Computed values

InZnCdCu₃ (space group P6₃mc) by r²SCAN -> mass density 9.03 g/cm3, energy above the convex hull of competing phases 1 meV per atom, cohesive energy 2.83 eV atom⁻¹, DOS(EF) 0.18 per eV per atom
TaReO6 (space group Fm-3m) by HSE -> calculated energy band gap 1.60 eV
Si: silicon with 1 As and 2 C added, and 2 Si removed, structure d0e35a by our DFT code (PBEsol) -> relative energy (starting structure = 0) 0.53 eV
strained GaInSb₂ with ε = −2% by GGA-PBEsol -> energy above the parent binary compounds 15.6 meV per atom
InTiSBr5 (space group P2/m) by DD-r²SCANH with spin-orbit coupling -> Eg^dir − Eg (DD-r2SCANH) 0.00 eV
AcRu2 (space group P63/mmc), (0001) surface by GGA-PBE -> workfunction 2.35 eV
NbC (B₁) phase at C richness 0.6 by our DFT code (PBE, five facets) -> proportion of {100} facets 99.1 %, mean work function ⟨φ⟩ 3.69 eV, WF spread 66 meV, average surface stress f 3.77 N/m
chalcopyrite NaPN2 (space group I-42d), (110) surface by r²SCAN -> IP 5.41 eV
Tl₂C₂O₅ (space group C2/c) by r²SCAN+rVV10 -> cell volume per atom 15.0 Å^3/atom
−1% strained C-terminated 3C-SiC(111) surface functionalized with ⅔ CN and ⅓ As by VASP (PBE) -> grafting energy 0.471 eV per site, ionization energy 9.59 eV, electron affinity 8.30 eV
ZnLi₂SiO₄ (space group Pc) by r²SCAN -> mass density 3.49 g/cm3, energy above the convex hull of competing phases -39 meV per atom, cohesive energy 5.08 eV atom⁻¹
SnPt₂Ta₂Mg (space group P-4m2) by r²SCAN -> formation energy from the elements -0.47 eV atom⁻¹